Computed values

MnOsSi2 in P21 by r²SCAN => ⟨dNN⟩ (Os site, 13-fold coordination) 2.698 Å
SmCo2P2 in I4/mmm, +1.6% uniaxial strain along [001], other dimensions held by GGA-PBEsol => total magnetic moment per atom 1.36 Bohr magnetons per atom
HgZn₃Te₄ in I4̄2m by PET-OMAD-S+D3(BJ) (machine-learned potential) (remark: without LO-TO splitting) => top zone-centre optical mode 206 cm⁻¹
Cu₅AgSe in P4/mmm by optB88-vdW => density of states within about 0.2 eV of the Fermi energy 0.368 states/eV per atom
In₃AlP₂Sb₂ in Pm by GGA-PBEsol => ΔE relative to the Fmm2 configuration 11.06 meV/atom
RuO₄ in C2/c by r²SCAN+D3(BJ) => shortest bond length from Ru to its first coordination sphere 1.688 Å, longest Ru–neighbour distance in the first coordination sphere 1.689 Å
MgZn₅Se₂Te₄ in P3m1, under uniaxial strain of +1.5% in the [11̄00] direction by HSE => calculated bandgap energy 1.62 eV
TaRhCoZn in F-43m by GGA-PBEsol => unit-cell parameter a 6.002 Å, ρ 12.54 g/cm³, mean distance to the closest neighbouring atom 2.599 Å
C₆H₁₆Al₂Cl₄N₂ in P1̄, under uniaxial strain of -0.5% in the [010] direction by HSE06+D3 => calculated bandgap energy 7.00 eV
ZnGa₂SiO₆ in P6̄m2 by HSE => calculated bandgap energy 0.31 eV
PbZn2O3 in Immm, on the lattice of BaZn2O3 by GGA-PBEsol => Voigt–Reuss–Hill shear modulus 38.67 GPa, isotropic Young's modulus in the Voigt–Reuss–Hill (VRH) scheme 103.9 GPa, Poisson's ratio (Voigt–Reuss–Hill average) 0.343, vL (polycrystal) 4.452 km s⁻¹, aggregate shear-wave velocity VS 2.176 km s⁻¹
ScGeSbSe₄ in R3m, +1.6% isotropic strain within the (0001) plane by r²SCAN+rVV10 => cell volume per atom 25.5 Å^3/atom
Ta₆W₅Nb in Immm, -1.5% isotropic strain within the (001) plane by HISS => calculated bandgap energy 0.00 eV
Cr₂ZrS₄ in C2/m, ferromagnetic by vdW-DF2 => total magnetic moment per atom 0.90 Bohr magnetons per atom
Na₂TlCl₅ in I4mm by HSE => ρ 2.073 g/cm³, mean distance to the closest neighbouring atom 2.572 Å, unit-cell parameter a 7.546 Å
TiFePtZn in F-43m by MACE-MPA-0 (machine-learned potential) => bulk modulus B0 168 GPa